ωB97M-V/C-PCM//B3LYP-D4 gives the aqueous H₂O + Si(OH)₃(OBF(OH)) reaction that gives BF(OH)₂ + Si(OH)₄ (1 mol dm⁻³ in pure water, undissociated forms, no explicit solvent) (remark: checked against only a few measurements) a reaction free energy at 25 °C of -7.7 kJ mol⁻¹.